Calculated properties

At the transition-state theory on rev-vdW-DF2//r2SCAN+rVV10 level, the reaction [C2H3O2]* + AlMe2(OiPr) → Me* + [C2H3O2]AlMe(OiPr)* (AlMe2(OiPr) = isopropoxodimethylaluminium) at a full inhibitor layer of acetic acid (bound by AcOH → C2H3O2* + ½ H2; 7.4 per nm²) on bare W(110) surface (1.48 nm² cell, gas at 10 Pa) (remark: not checked against measurements; a higher saddle may lie on the way; from a constrained structure, not a true saddle; with estimated vibrations) shows an Ea(from adsorbed state, 250 °C) in the Arrhenius rate law of 2.09 eV, a log10 of the rate constant from the adsorbed state in s⁻¹ at 250 °C of -7.1, a log10 of the backward rate constant (s⁻¹) at 250 °C of 10.9 and a log10 of the forward turnover frequency in s⁻¹ at 250 °C, neglecting the reverse reaction of -10.5.
At the HISS level, H_i in amorphous InGaZnO₄ with a low mass density of 4.75 g/cm³ (remark: a learned potential made the glass; not checked against measurements; some of its traps are shallow in r2SCAN, and may ionise in a larger cell) shows a standard deviation of the (+1/-1) charge transition level over sites of 0.22 eV and a transition energy E(+1/-1), standard deviation over sites, after any downhill jump in each charge state of 0.20 eV.
At the harmonic transition-state theory on optB88-vdW//rev-vdW-DF2 level, the reaction C2H5* + O* → C2H4* + OH* on Ru(10-15) (remark: the same calculation in rev-vdW-DF2 missed its lab check on barriers) shows a log10 of the site-normalized forward rate constant in s⁻¹ at unit coverages, 200 °C of -0.5, a log10 of the site-normalized forward rate constant in s⁻¹ at unit coverages, 300 °C of 1.9, a log10 of the site-normalized forward rate constant in s⁻¹ at unit coverages, 400 °C of 3.6 and a base-10 logarithm of the per-site reverse rate constant in s⁻¹ at 300 °C and unit coverages of 0.4.
According to DFT (r2SCAN), a N interstitial in ordered Hf₀.₅Zr₀.₅O₂ (space group Pc) (polar orthorhombic phase, Hf and Zr in alternate (001) planes, charge 0, at a 3-fold site of O, C1 symmetry, local vibrational mode: the only one, mainly a stretch of O-N) (remark: its lab check passed, but had no case like this) has a ν_harm(¹⁵N) − ν_harm(¹⁴N) for isotopic substitution of the defect N of -21.7 1/cm and a ¹⁶O → ¹⁸O isotope shift of the harmonic frequency for an O atom 1.35 Å from the defect N atom of -26.5 1/cm.